Simulation summary

r²SCAN predicts that the Σ11(332) [1-10]-axis symmetric tilt boundary in face-centered cubic aluminum has a shortest Al-Al distance of 2.66 Å.